Simulation summary

DFT (PBEsol) predicts that the band of the O-H stretch of OH bonded to Si (one mode per cell) at the reacting site before the step O-Ru(C5H5)(CO)2* + H2O → O-Ru(OH)(CO)2* + CpH (earlier: RuCpEt(CO)2 binds at O-H and loses Et as C2H6) on alpha-cristobalite SiO2 (101) surface carrying 4.9 × 10¹⁴ single silanols/cm² (1.6 nm² cell) (remark: not checked against measurements) has an infrared band strength per cell for out-of-plane polarisation of 1.7 km/mol.